DFT results

formula & space group & case & method & remark & surface energy [J/m²] & observed \\
\hline
orthorhombic AlGa₂As₃ & Imm2, orthorhombic & (0 1 0) surface, 12.1 Å thick & GGA-PBEsol & - & 0.67 & - \\
YCrO3 & Pnma & (100) surface, 5.5 Å film & GGA-PBEsol & not the ground state & 1.56 & - \\
NbCo3 & P63/mmc & (10-10) surface, 9.0 Å film & DFT-LDA & doubtful: it includes the strain energy of another functional's geometry & 3.25 & - \\
tetragonal CuZrSiAs & P4/nmm, tetragonal & (1 0 0) surface, 5.5 Å thick & r²SCAN & doubtful: it includes the strain energy of another functional's geometry & 1.83 & - \\
AlTaO4 & C2/m & (100) surface, 11.6 Å film & DFT-LDA & doubtful: it includes the strain energy of another functional's geometry & 1.78 & - \\
Pd & Fm-3m & (111) surface, 13.7 Å film & MEAM (force field) & - & 1.43 & Pd (fcc, Fm-3m): mean surface energy = 2.1 J/m² \\
α-titanium & P6₃/mmc, hexagonal & (112̄0) surface, 10.3 Å thick & MEAM (force field) & - & 2.35 & Ti (P63/mmc): mean surface energy = 1.7 J/m² \\
α-quartz germanium(IV) oxide & - & (0001) surface, 9.6 Å thick & optB88-vdW & - & 1.06 & - \\
Ga5P4As & Cm & (010) surface, 7.8 Å film & GGA-PBEsol & - & 0.82 & - \\
orthorhombic NbTiO₄ & Cmmm, orthorhombic & (1 0 0) surface, 6.6 Å thick & DFT-LDA & doubtful: it includes the strain energy of another functional's geometry & 0.95 & - \\
orthorhombic iron monosulfide & Pnma, orthorhombic & (0 0 1) surface, 11.1 Å thick & WC & doubtful & 0.85 & - \\
hexagonal AlCrNbC & P6̄m2, hexagonal & (112̄0) surface, 7.4 Å thick & r²SCAN & doubtful: it includes the strain energy of another functional's geometry & 2.31 & - \\
tetragonal Fe₂CaPAs & I4mm, tetragonal & (1 0 0) surface, 7.7 Å thick & GGA-PBE & doubtful: it includes the strain energy of another functional's geometry & 1.75 & - \\
delafossite PdCoO2 & R-3m & (11-20) surface, 8.4 Å film & PET-MAD-S 1.6 (machine-learned potential) & - & 1.96 & - \\
orthorhombic Al₂CuAg₂ & Immm, orthorhombic & (0 0 1) surface, 13.6 Å thick & revPBE+D3(BJ) & doubtful: it includes the strain energy of another functional's geometry & 2.07 & - \\
η2-AlCu & C2/m & (100) surface, 4.0 Å film & r²SCAN & - & 1.49 & - \\
orthorhombic dicobalt phosphide & Pnma, orthorhombic & (0 0 1) surface, 13.1 Å thick & GGA-PBEsol & - & 2.34 & - \\
rhombohedral ZnCu₃ & R3̄m, rhombohedral & (112̄0) surface, 6.4 Å thick & GGA-PBE & doubtful: it includes the strain energy of another functional's geometry & 1.34 & - \\
trigonal AlGaNP & P3m1, trigonal & (112̄0) surface, 5.3 Å thick & PET-OMat-S (machine-learned potential) & - & 0.63 & - \\
Ni2Cu & P-3m1 & (11-20) surface, 3.8 Å film & DFT-LDA & doubtful: it includes the strain energy of another functional's geometry & 3.09 & - \\
rhombohedral ordered In₀.₄Ga₀.₂Al₀.₄As & R3m, rhombohedral & (112̄0) surface, 6.2 Å thick & PBEsol+D3(BJ) & doubtful: it includes the strain energy of another functional's geometry & 0.96 & - \\
matlockite-type SrFCl & P4/nmm & (100) surface, 4.2 Å film & vdW-DF2 & doubtful: it includes the strain energy of another functional's geometry & 0.45 & - \\
RhAl3 & Pm-3m & (111) surface, 8.9 Å film & MACE-MPA-0 (machine-learned potential) & - & 0.84 & - \\
In2Ga2As3Sb & R3m & (11-20) surface, 8.5 Å film & GGA-PBEsol & - & 0.53 & - \\